Compound; Space group; Functional; Remark; Formation energy referenced to the Cmcm phases of RbBF4 and AgBF4 [meV/atom]
RbAgB2F8; Amm2, #38; PET-MAD-S 1.6+D3(BJ) (machine-learned potential); doubtful: the cell and its end members may not have kept one structure; 25.10